Calculated properties

Mo4TiS8Se2 in No. 8, two-dimensional (2D) nanosheet, 1-layer by r2SCAN meta-GGA (remark: doubtful) => electron affinity 5.8 eV
ordered Sb2S0.5Te2.5 in No. 12, two-dimensional (2D) nanosheet, 1-layer by rVV10 => electron affinity 4.5 eV
AgCsTeCl6 (11-20) in No. 149, 10.4 Å thick film by optPBE-vdW => electron affinity 4.8 eV
ZnHg4Se2Te3 (100) in No. 44, 4.4 Å thick film by GGA-PBEsol => electron affinity 4.1 eV